First-principles data

r2SCAN run on SrTiO3 in the cubic Pm-3m structure with 12.5% of the Ti atoms replaced by Sn (2.1×10²¹ cm⁻³), periodic charge-neutral doping, pristine r2SCAN lattice constants, SOC not included (remark: not checked against measurements; forms that distort the whole host were lower) finished: shift of the lowest split CBM level upon doping = -22.572 eV, spectral weight of the lowest level of the split conduction band edge = 10 %, change in energy on doping of the second-lowest level arising from the conduction band edge splitting = 0.064 eV, unfolded spectral weight of the second-lowest component of the split conduction band minimum = 61 %, dopant-induced energy shift of the third-lowest level arising from conduction-band-edge splitting = 0.702 eV, percentage spectral weight of the third-lowest split CBM level = 26 %
r2SCAN on r2SCAN+rVV10 geometries run on 2H-MoS2 (space group P63/mmc) with N replacing 2.08% of the S atoms (7.7×10²⁰ cm⁻³), bulk layered material, ordered neutral dopants, lattice constants fixed at pristine r2SCAN+rVV10 values, SOC neglected (remark: not checked against measurements) finished: shift of the lowest split CBM level upon doping = 0.043 eV, spectral weight of the lowest level of the split conduction band edge = 84 %, change in energy on doping of the second-lowest level arising from the conduction band edge splitting = 0.202 eV, unfolded spectral weight of the second-lowest component of the split conduction band minimum = 9 %
HSE06 on r2SCAN geometries run on SiGe (F-43m) with S on 3.12% of the Ge sites (7.3×10²⁰ cm⁻³), ordered alloy, periodic array of neutral dopants, at the undoped r2SCAN lattice, site symmetry -43m, no spin-orbit coupling (remark: not checked against measurements; another form is close in energy, and other methods may prefer it; its carriers are neither clearly free nor bound; the conduction band edge is ill-defined) finished: shift of the lowest split CBM level upon doping = -0.341 eV, spectral weight of the lowest level of the split conduction band edge = 42 %, change in energy on doping of the second-lowest level arising from the conduction band edge splitting = 0.015 eV, unfolded spectral weight of the second-lowest component of the split conduction band minimum = 23 %, dopant-induced energy shift of the third-lowest level arising from conduction-band-edge splitting = 0.221 eV, percentage spectral weight of the third-lowest split CBM level = 34 %
LAK on r2SCAN geometries run on InSb (space group F-43m) doped with 9.0×10²⁰ cm⁻³ N occupying 6.25% of the Sb sublattice, ordered neutral dopants, r2SCAN+rVV10 lattice parameters of the pristine host, spin-orbit coupling neglected (remark: not checked against measurements; the doped cell's gap is inverted; the doped cell is a semimetal) finished: shift of the lowest split CBM level upon doping = -0.825 eV, spectral weight of the lowest level of the split conduction band edge = 66 %, change in energy on doping of the second-lowest level arising from the conduction band edge splitting = 1.270 eV, unfolded spectral weight of the second-lowest component of the split conduction band minimum = 27 %